DFT results

compound, space group, system, method, remark, WF [eV]
Co2Mn, "Cmcm, No. 63", "(010) face, 19.0-Å-thick slab", GGA-PBEsol, -, 5.1
Pt2La5, "C2/c, No. 15", "(001) face, 3.6-Å-thick slab", WC, -, 1.7
Sc3SiN, "P4/mbm, No. 127", "(100) face, 6.0-Å-thick slab", DFT-LDA, -, 2.6
La2Mg3Ba, "P4/mmm, No. 123", "(101) face, 11.4-Å-thick slab", BLYP, -, 1.5
ZrMgSb, "I4/mmm, No. 139", "(001) face, 7.4-Å-thick slab", GGA-PBEsol, -, 3.5
Zn3Pt, -, "slab cut parallel to the (100) plane, ~8 Å thick, outermost Pt replaced by Co", r²SCAN, doubtful, 4.2
AgCoY4, "C2/c, No. 15", "(001) face, 11.6-Å-thick slab", r²SCAN, -, 2.9
CuSn2, Fm-3m, "(111) surface, 11.1 Å film", HSE, -, 4.2
CoMg4, "C2/c, No. 15", "(001) face, 15.6-Å-thick slab", HISS, doubtful, 3.3
RuUB4, "Cmmm, No. 65", "(010) face, 9.3-Å-thick slab", HSE, -, 3.3
Ni6Ir2Mn, "P-1, No. 2", "(001) face, 10.8-Å-thick slab", DFT-LDA, not the ground state, 4.8
Bi4AuPd, "P21/c, No. 14", "(001) face, 10.2-Å-thick slab", vdW-DF2, -, 4.3
PtMo4Ta5, "P4/mmm, No. 123", "(110) face, 4.6-Å-thick slab", r²SCAN, -, 4.6
Nb2WMo3, Cmmm, "(010) surface, 13.5 Å film", GGA-PBEsol, -, 4.6
NiCaSi2, "P63/mmc, No. 194", "(11-20) face, 7.7-Å-thick slab", HISS, -, 4.1
RbCuCl3, I4/mcm, "(100) surface, 14.1 Å film", PBEsol+D3(BJ), -, 6.4
In4Sr3Ge2, "C2/m, No. 12", "(110) face, 8.6-Å-thick slab", GGA-PBEsol, -, 3.5
Sr8RhAu2, C2/m, "(010) surface, 9.6 Å film", r2SCAN+SOC, -, 2.4
Ga2Pd2Ba3, "Immm, No. 71", "(100) face, 10.9-Å-thick slab", r²SCAN, -, 2.5
CuSrO4, "P-1, No. 2", "(001) face, 18.4-Å-thick slab", r2SCAN+D3(BJ), -, 5.1
Ta3Mo, Pmma, "(100) surface, 11.5 Å film", r²SCAN, -, 4.8
LaSc2Al2, P4/mbm, "(100) surface, 4.3 Å film", HISS+SOC, -, 3.9
Co5Ta4, -, "slab cut parallel to the (100) plane, ~12 Å thick ({110} of the parent cubic lattice), outermost Co replaced by Ru", rev-vdW-DF2, -, 4.4
IrNiCuAl, -, "(110) film, about 8 Å thick, with Pt for the outermost Al", optB86b-vdW, -, 5.4
Al5Ni2Ti, "I4/mmm, No. 139", "(100) face, 9.8-Å-thick slab", HSE12s, -, 4.5
Co3Fe2, -, "slab cut parallel to the (0001) plane, ~8 Å thick ({111} of the parent cubic lattice), outermost Co replaced by Ni", PBEsol+SOC, -, 4.5
TaHfSi, "I4/mmm, No. 139", "(001) face, 14.5-Å-thick slab", GGA-PBEsol, -, 3.4
FeRuTaSc, "F-43m, No. 216", "(110) face, 4.4-Å-thick slab", GGA-PBEsol, -, 4.1
Ir2YB2, "Fddd, No. 70", "(010) face, 9.2-Å-thick slab", GGA-PBEsol, -, 4.7
FeZn, P4/mmm, "(110) surface, 5.4 Å film", GGA-PBEsol, -, 4.5
Bi2PtNi, "P-3m1, No. 164", "(11-20) face, 4.3-Å-thick slab", r²SCAN, doubtful, 3.8
Sc2GeS, "R-3m, No. 166", "(10-10) face, 6.4-Å-thick slab", GGA-PBEsol, -, 3.7